Calculated properties

We ran r2SCAN with HSE06's shift on non-crystalline Si$_{27}$Zn$_{9.5}$O$_{63.5}$ (remark: a learned potential made the glass) and found that its calculated optical band gap (Tauc) is 5.10 eV and its n(633 nm) is 1.540.
When amorphous Hf63Zr27Y10 oxide is calculated with r2SCAN+rVV10 (remark: a learned potential made the glass), the density (d) is 7.976 g/cm3, the modulus of elasticity in tension is 146 GPa, the average cation coordination number is 6.49, the mean bond length is 2.138 Å and the formation energy E$_{f}$ is -3.72 eV per atom.
We ran r2SCAN with HSE06's shift on non-crystalline Al$_{26.8}$B$_{13.2}$O$_{60}$ (remark: a learned potential made the glass) and found that its calculated optical band gap (Tauc) is 6.30 eV and its n(633 nm) is 1.622.
We ran r²SCAN on amorphous Al0.44Zr0.25Mg0.22Hf0.09O1.56 (remark: a learned potential made the glass) and found that its static k value is 14.5.